DFT results

InBi3Te6 in Cmc21, (010) face, 7.6 Å thick layer / PBEsol+D3(BJ) / ionization energy: 4.96 eV
Sn2V2NbS10 in P-3m1, Bi dopant on a Sn site, sublattice concentration 1/6 / optB88-vdW / density of states within about 0.4 eV of the Fermi level: 0.492 states/eV per atom / spin polarisation near the Fermi level: 54.10 % / largest spin moment on one atom: 1.295 μB
SnCdS2 in P63mc, (11-20) face, 6.0 Å thick layer / hybrid DFT (HSE06) / surface energy: 0.20 J/m²
Lu2MgGe2 in P4/mbm / BEEF-vdW / density of states within about 0.2 eV of the Fermi level: 0.265 states/eV per atom
Mg3ZnBi2Sb2N8 in P1 / DFT-PBEsol / volume: 14.9 Å³ per atom
Ni2TaTe3 in P21/m, sheet, layer number N = 1 / DFT (LDA) / work function: 4.73 eV
Ge2Si2C in Cm, (010) face, 3.6 Å thick layer / DFT (r2SCAN) / mean distance to the nearest neighbour: 1.976 Å / distance between the film's outermost nuclei: 3.210 Å / shortest distance between two atoms: 1.806 Å
Mg2ZrNi9 in R-3m / DFT-PBEsol (remark: doubtful) / spin polarisation near the Fermi level: -10.76 % / largest spin moment on one atom: 0.176 μB